First-principles data

Q: What does r²SCAN+U give for monoclinic NiScRhO5 (Cc)?
A: The formation energy per atom is -1.83 eV/atom.

Q: What does r²SCAN+rVV10 give for orthorhombic Pb2TiO5 (Immm)?
A: The formation energy per atom is -1.72 eV/atom.

Q: What does r²SCAN+U give for tetragonal Sr2Ca2Cu2Fe2O9 (P4/mmm)?
A: The volume per atom is 12.3 Å^3/atom.

Task: estimate the r²SCAN+rVV10 result for Rh2Si2Se (P21).
Answer: mass density 7.21 g/cm^3